* S–Tc pair (neutral atoms, isolated), lowest electronic state found, relative to the separate atoms: scalar-relativistic PBE0 (remark: not checked against measurements) pair potential V(r) at r = 0.6 Å 727.4 eV, pair potential V(r) at r = 0.7 Å 444.3 eV, pair potential V(r) at r = 0.8 Å 277.3 eV, pair potential V(r) at r = 0.9 Å 171.6 eV, pair potential V(r) at r = 1 Å 104.8 eV, pair potential V(r) at r = 1.1 Å 64.52 eV